{"compound": "clean TiN(100)", "system": "surface Ti atom (bonded to 5 N and H; 0.1 Å below the adsorbate-free surface's top heavy atom) beside the adsorbed product of the step Si2H6 → SiH3* + SiH3*, areal coverage of 0.86 per square nanometer", "method": "RPBE ΔSCF on r²SCAN+rVV10 geometries", "remark": "its lab check passed, but had no case like this; its calibration, in a metal, may not carry over; the product may have lower forms", "Ti 2p3/2 BE (vs. EF, one-point calibration to experiment) [eV]": 454.70}